| Formula | Symmetry | Case | Method | Remark | Result |
|---|---|---|---|---|---|
| CaMg2S3 | Immm | (010) surface, 5.4 Å film | HISS | - | ionisation energy 6.29 eV |
| Ba3O5Si | I4/mcm, tetragonal | titanium at the barium position (Ti_Ba) (8-fold site), site fraction 1/12 | BEEF-vdW | - | theoretical width of the largest electronic gap close to E_F 2.578 eV; theoretical E_gap (HOMO-LUMO) 0.682 eV |
| Fe3Ir | Pmmn | - | MS-PBEl | doubtful | electronic DOS in a window of about ±0.2 eV centered on the Fermi energy 0.787 states/eV per atom; degree of spin polarisation around E_F 25.72 %; largest local spin magnetic moment μ_spin 2.251 μ_B |
| Mo2OsTe4 | P-1, triclinic | - | HSE06 | - | average electron effective mass 0.77 m_e |
| anti-K2NiF4-type Bi2Ca4O | - | neutral vacant calcium site (Va_Ca) (10-fold site), 35-atom supercell | r2SCAN | doubtful: the moment doesn't fit the electron count, so bands are partly filled on this k-mesh | total spin magnetic moment of the cell 0.838 μ_B; largest local spin magnetic moment μ_spin 0.079 μ_B |
| IrPTe | P213 | neutral P-on-Ir antisite, 24-atom cell | HSE06 | - | theoretical width of the largest electronic gap close to E_F 0.536 eV; theoretical E_gap (HOMO-LUMO) 0.269 eV |
| GaNNb2 | P63/mmc, hexagonal | - | PBEsol | - | a-axis length 3.124 Å; unit-cell edge length c 13.19 Å; density ρ 8.028 g/cm^3; average distance from each atom to its closest neighbor 2.308 Å; shortest nearest-neighbor distance 2.145 Å |
| B6Yb | Pm-3m, cubic | (1 1 0) face, 5.8 Å thick film | N12 | doubtful: it includes the strain energy of another functional's geometry | surface formation energy 3.13 J m-2 |
| CrN4Ti2Zr | I4/mmm, tetragonal | neutral vacant chromium site (Va_Cr), relative to the pure elements, supercell of 32 atoms | r2SCAN | - | ΔE_f 0.30 eV |
| BaZn2Bi2 | P-3m1 | (10-11) surface, 3.6 Å film | r2SCAN+SOC | - | ionisation energy 3.62 eV |
| CuIrO4 | I41md, tetragonal | - | r2SCAN | - | formation energy from the elements -0.74 eV atom⁻¹ |
| AuCdRbS2 | Pcca, orthorhombic | (0 0 1) face, 7.0 Å thick film | vdW-DF3-opt1 | - | EA 2.96 eV |